Calculated properties

r²SCAN gives TiNi12Si3 (Im-3m) a density of 8.16 g/cm³, an energy above competing phases of 17 meV/atom, a cohesive energy of 5.09 eV/atom and a states at Fermi level of 0.42 per eV per atom.
r²SCAN gives GeSi alloy (Si fraction: 10%, dopant: Mg, doping level: 10^20.4/cm³, growth temperature: 650 °C) a log10 of the holes per cm³ of 18.96, an acceptor level of 0.0157 eV, a log10 of the solubility per cm³ of 13.60 and a supersaturation of 1.04 eV.
RPBE gives the (0 0 1) face of NiAcBC (#129) an adsorption energy of N by RPBE of -0.99 eV, an adsorption energy of O by RPBE of -0.60 eV and an adsorption energy of N less that of O by RPBE of -0.39 eV.
r²SCAN gives Ni2ZrTbSb2 (#115) a volume of 20.0 Å³ per atom.
r²SCAN predicts that MoS2, doped with 10^20.65 cm⁻³ Nb, grown at 600 °C with anion share 0.6 and 10^−3.5 bar of hydrogen, annealed at 600 °C (remark: hydrogen from H2 or its compound with the anion, whichever gives it the lower chemical potential; an upper limit) has a log10 of the compensating charge per cm³ of 12.
r²SCAN (on a learned potential's structures, which DFT didn't relax again where its forces were small, with any size correction from that potential's own relaxations) predicts that strontium orthoborate (#167) (ion: H, by: interstitial, directions: 3) has a migration barrier for interstitial H in all three directions of 0.53 eV.
HSE predicts that Sc2S3-type lutetium(III) selenide has a calculated band gap of 1.97 eV.
the study of a defect (r²SCAN, against HSE06's band edges) gives Tl on Pb's site in Pb2PdCl6 (C2/m) a defect's formation energy in mid-gap, under the growth that favours it of 0.48 eV.